First-principles data

[r²SCAN] CoAsTe (space group P2₁/c, no. 14): computed VBM–CBM gap = 0.0 eV
[HSE06] Cu₃CsSe₂ (space group C2, no. 5): computed minimum direct band gap = 3.08 eV, density = 3.89 g/cm³, decomposition energy ΔEd (compound minus competing phases) = 72 meV atom⁻¹
[r²SCAN] Mn₄Na₃O₈ (space group C2/m, no. 12): volume = 11 Å3/atom
[r²SCAN] Fe₂CuO₄ (space group P2₁/m, no. 11): net magnetization = 0.1 μB per atom [experimental value: Fe2CuO4 (spinel): saturation moment per atom = 0.186 μB]